First-principles data

Task: estimate the HSE06 result for Ga4NP2As (Cm, No. 8) (under uniaxial strain of +3% in the [001] direction).
Answer: theoretical Eg 0.23 eV

Task: estimate the rVV10 result for HfTaTeSSe2 (Pm, No. 6) (-1.2% equibiaxial strain in (001)).
Answer: theoretical Eg 0.00 eV

Q: What does HSE06 give for SrCuTeO6 (P312, No. 149)?
A: The theoretical Eg is 0.00 eV.

Task: estimate the SCAN+rVV10 result for B2 IrAl (Pm-3m, No. 221) (+1.5% (111) biaxial strain, out-of-plane dimension fixed).
Answer: theoretical Eg 0.00 eV